Simulation summary

According to ωB97M-V//r2SCAN+rVV10, the ligand transfer F* + SiCl3(CH3) → Cl* + SiFCl2(CH3), which hands Cl to a top Si atom (originally bonded to 3 O and 1 F) on amorphous SiO2 film surface carrying 4.1 fluorine atoms per nm² (A = 1.45 nm² per surface cell) (remark: not checked against measurements; one patch of a glass that a learned potential made; the surface is metastable, as it has a lower form) has an adsorption energy before reaction (negative if bound) of -0.53 eV, an energy change of reaction, separated reactants to products after desorption of 0.04 eV, a reaction energy to the adsorbed products, referenced to the separated reactants, excluding desorption of -0.29 eV and a product desorption energy of 0.34 eV.